Computed values

- non-crystalline In-Zn oxide of metal composition In:Zn = 2:1, 11 O atoms (those within 4 Å of the defect) at an O vacancy (charge +2; the missing O was bonded to 3 In; nearest metals In at 2.1 Å, In at 2.6 Å, In at 3.4 Å, In at 3.5 Å and In at 3.5 Å): r2SCAN (remark: not checked against measurements; a learned potential made the glass; without the cell's charged background, about 0.2 eV higher per unit of positive charge) site-averaged initial-state O 1s CLBE shift relative to the same sites without the defect 0.15 eV
- amorphous In-Ga-Zn oxide (In:Ga:Zn = 5:1:6), 12 O atoms (those within 4 Å of the defect) at an O vacancy holding one H (charge +1; as H on metal; the missing O was bonded to 1 In and 3 Zn; nearest metals Zn at 1.8 Å, In at 2.1 Å, Zn at 2.4 Å, Zn at 2.4 Å and In at 3.6 Å): r2SCAN (remark: not checked against measurements; a learned potential made the glass; without the cell's charged background, about 0.2 eV higher per unit of positive charge) site-averaged initial-state O 1s CLBE shift relative to the same sites without the defect 0.16 eV
- amorphous oxide with a metal composition of In:Ga:Zn = 1:3:2, 11 O atoms (those within 4 Å of the defect) at interstitial H (charge -1; as H on metal; nearest metals Zn at 1.8 Å, In at 1.9 Å, Ga at 2.7 Å, In at 3.2 Å and Ga at 3.2 Å): r2SCAN (remark: not checked against measurements; a learned potential made the glass; usually not the lowest form at this charge; without the cell's charged background, about 0.2 eV higher per unit of positive charge) site-averaged initial-state O 1s CLBE shift relative to the same sites without the defect -0.08 eV
- non-crystalline In-Zn oxide of metal composition In:Zn = 1:2, 11 non-hydroxyl O atoms (those within 4 Å of the defect) at interstitial H (charge +1; as a hydroxyl; nearest metals Zn at 2.3 Å, In at 2.6 Å, In at 2.8 Å, In at 2.9 Å and Zn at 3.2 Å): r2SCAN (remark: not checked against measurements; a learned potential made the glass; without the cell's charged background, about 0.2 eV higher per unit of positive charge) site-averaged initial-state O 1s CLBE shift relative to the same sites without the defect 0.16 eV
- amorphous InGaZnO4 of low density (5.24 g/cm³), 10 O atoms (those within 4 Å of the defect) at an O vacancy (charge 0; the missing O was bonded to 2 Ga and 1 Zn; nearest metals Zn at 1.4 Å, Ga at 1.7 Å, Ga at 2.8 Å, Ga at 3.6 Å and In at 3.7 Å): r2SCAN (remark: not checked against measurements; a learned potential made the glass) site-averaged initial-state O 1s CLBE shift relative to the same sites without the defect 0.08 eV
- amorphous In-Ga-Zn oxide (In:Ga:Zn = 2:1:1), 10 non-hydroxyl O atoms (those within 4 Å of the defect) at interstitial H (charge +1; as a hydroxyl; nearest metals In at 2.5 Å, Ga at 2.7 Å, In at 2.7 Å, In at 2.8 Å and In at 3.1 Å): r2SCAN (remark: not checked against measurements; a learned potential made the glass; without the cell's charged background, about 0.2 eV higher per unit of positive charge) site-averaged initial-state O 1s CLBE shift relative to the same sites without the defect 0.11 eV
- non-crystalline In-Ga oxide of metal composition In:Ga = 1:1, 12 non-hydroxyl O atoms (those within 4 Å of the defect) at interstitial H (charge -1; as a hydroxyl; nearest metals In at 2.4 Å, In at 2.5 Å, Ga at 2.8 Å, In at 2.9 Å and In at 3.0 Å): r2SCAN (remark: not checked against measurements; a learned potential made the glass; it may ionize in a larger cell; metals trap two of the electrons, and in HSE06 such forms are almost never as stable as charge +1; includes a lasting rearrangement of the glass; without the cell's charged background, about 0.2 eV higher per unit of positive charge) site-averaged initial-state O 1s CLBE shift relative to the same sites without the defect -0.15 eV
- SiO2 on InGaZnO4 (both amorphous), model's 3 O atoms bonded to two Ga and two In in the amorphous InGaZnO4 in a stack: PBEsol on HSE06 geometries (remark: atoms' shifts narrowly missed their lab check; one small model of the interface) average initial-state O 1s core-level shift relative to the mean binding energy inside the amorphous InGaZnO4 0.04 eV, lowest initial-state shift ΔEB of the O 1s level relative to its mean in the interior of the amorphous InGaZnO4 -0.07 eV, max. initial-state O 1s BE shift (vs. mean BE inside the a-InGaZnO4) 0.11 eV
- non-crystalline Ga-Zn oxide of metal composition Ga:Zn = 2:1, 13 O atoms (those within 4 Å of the defect) at an O vacancy (charge 0; the missing O was bonded to 3 Ga; nearest metals Ga at 1.4 Å, Ga at 1.6 Å, Ga at 2.3 Å, Ga at 3.4 Å and Zn at 3.4 Å): r2SCAN (remark: not checked against measurements; a learned potential made the glass) site-averaged initial-state O 1s CLBE shift relative to the same sites without the defect -0.05 eV
- non-crystalline In-Ga oxide of metal composition In:Ga = 2:1, 12 O atoms (those within 4 Å of the defect) at an O vacancy (charge 0; the missing O was bonded to 4 In; nearest metals In at 1.9 Å, In at 2.1 Å, In at 2.2 Å, In at 2.6 Å and In at 3.6 Å): r2SCAN (remark: not checked against measurements; a learned potential made the glass; it may ionize in a larger cell) site-averaged initial-state O 1s CLBE shift relative to the same sites without the defect 0.09 eV
- SiO2 layer on the 4H-SiC(1-100) surface, model's 5 O atoms bonded to one C and one Si in the amorphous SiO2 in a stack: PBEsol on HSE06 geometries (remark: atoms' shifts narrowly missed their lab check; one small model of the interface) average initial-state O 1s core-level shift relative to the mean binding energy inside the amorphous SiO2 0.45 eV, lowest initial-state shift ΔEB of the O 1s level relative to its mean in the interior of the amorphous SiO2 0.35 eV, max. initial-state O 1s BE shift (vs. mean BE inside the a-SiO2) 0.60 eV
- amorphous In-Ga-Zn oxide (In:Ga:Zn = 4:1:1), 12 O atoms (those within 4 Å of the defect) at an O vacancy (charge +2; the missing O was bonded to 2 In, 1 Ga and 1 Zn; nearest metals Ga at 2.3 Å, In at 2.3 Å, In at 2.5 Å, Zn at 2.7 Å and In at 3.6 Å): r2SCAN (remark: not checked against measurements; a learned potential made the glass; includes a lasting rearrangement of the glass; without the cell's charged background, about 0.2 eV higher per unit of positive charge) site-averaged initial-state O 1s CLBE shift relative to the same sites without the defect 0.16 eV